- Ba2Sr3Ta4O15 in P3m1, no. 156: PBEsol energy of formation -3.14 eV/atom